formula & symmetry & case & measured & functional & remark & result \\
\hline
PtB & P-3m1 & - & - & PET-OMAD-S (machine-learned potential) & - & second-order elastic constant C$_{44}$ 69.06 GPa; Hill-averaged Poisson ratio 0.358; polycrystalline longitudinal sound velocity 4.353 km/s; polycrystalline transverse sound velocity 2.046 km/s; θ$_D$^el 303.7 K \\
ordered Sr$_{0.75}$Ca$_{0.25}$O & Cmmm & - & - & GGA-PBEsol & - & V/N 16 A^3/atom \\
InAlP2 & I-42d & +3% biaxial strain in the (001) plane & - & rVV10 & - & min. optical phonon freq. at Γ (imag. as negative) 82.67 cm⁻¹ \\
Sr$_2$TaNO$_3$ & Cmcm & - & - & HSE & - & formation energy -2.6 eV per atom \\
yttrium orthoniobate (YNbO$_4$) & P2/c & - & - & SOGGA & - & average electron effective mass 1.85 m_0 \\
Ba$_2$LiAuAs$_2$ & P-6m2 & (10-10) plane strained biaxially by -2% & - & PET-OMat-S (machine-learned potential) & - & energy relative to the unstrained structure 6.532 meV atom⁻¹; mean biaxial stress (tension positive) -1.933 GPa \\
MgHf$_2$Sn & P4/mmm & - & - & r²SCAN & - & formation energy -0.2 eV per atom \\
GaAl$_7$N$_4$As$_4$ & R3m & - & - & HSE & - & V/N 16 A^3/atom \\
MnFeInGa & Pmmm & (010)-plane biaxial strain: -3%, cell clamped out of plane & - & SevenNet-l3i5 (machine-learned potential) & doubtful: it relaxed to a cell whose proportions differ from the given one's by over 8%; without LO-TO splitting & ω$_{max}$(Γ) 261 cm⁻¹ \\
SrRhGa & P4/nmm & +1.5% biaxial strain in the (001) plane & - & AM05 & - & density of states within about 0.2 eV of the Fermi energy 0.291 states/eV per atom; energy relative to the unstrained structure 3.809 meV atom⁻¹; mean biaxial stress (tension positive) 1.872 GPa \\
MoReS3Te & P3m1 & - & - & HSE06+D3(BJ) & - & second-order elastic constant C$_{33}$ 89.49 GPa; second-order elastic constant C$_{44}$ 26.71 GPa; Hill-averaged Poisson ratio 0.225 \\
ordered Hg$_{0.5}$Zn$_{0.5}$Se & Pmc2$_1$ & - & - & r²SCAN & without LO-TO splitting & ω$_{max}$(Γ) 215 cm⁻¹ \\
NiPd$_3$Co$_4$ & C222 & - & - & r²SCAN & - & ρ 10.14 g/cm³; nearest-neighbor distance averaged over all atoms 2.567 Å; unit-cell edge length a 5.319 Å; unit-cell edge length b 7.072 Å; c 5.341 Å; avg. NN distance at the Pd site (12 neighbors) 2.617 Å \\
CoTe5 & P2/m & at 2 GPa & - & r²SCAN & - & min. optical phonon freq. at Γ (imag. as negative) -40.65 cm⁻¹ \\
CaF2-type platinum dialuminide & - & uniaxial strain ∥ [001]: -1.2% & - & HSE12s & - & density of states within about 0.2 eV of the Fermi energy 0.337 states/eV per atom; average electron speed at the Fermi level 11.67 10⁵ m/s; energy relative to the unstrained structure 1.161 meV atom⁻¹; stress along the uniaxial loading direction (positive for tension) -1.722 GPa \\
beta-diarsenic tritelluride & R-3m & - & As2Te3 (amorphous): optical gap 0.82 eV (298 K, Tauc extrapolation, optical absorption) & HISS & - & theoretical band gap E$_g$ 0.6 eV \\